Computed values

Compound  Case  Theory  Remark  Solute binding energy relative to a substitutional site in bulk W, negative if bound [eV]
Zn at the Σ9 (114)[1-10] symmetric tilt grain boundary in bcc W  substituting for W 1.4 Å from the boundary plane, one solute atom per 0.85 nm²  r2SCAN meta-GGA  this method missed its lab check  -0.47